First-principles data

| Compound | Space group | System | Method | Length of lattice vector a [Å] | Unit-cell parameter c [Å] | Average of the 7 shortest interatomic distances from the doping site [Å] | Relative variation of the volume per atom [%] |
|---|---|---|---|---|---|---|---|
| Pt3B2 | R-3c | boron-site nitrogen (N_B), 1 out of 16 | r2SCAN | 5.918 | 12.18 | 2.336 | 0.329 |